Calculated properties

compound  symmetry  theory  remark  top zone-centre optical mode [cm⁻¹]
trigonal YAgTe2  P3m1  PBEsol  without LO-TO splitting  173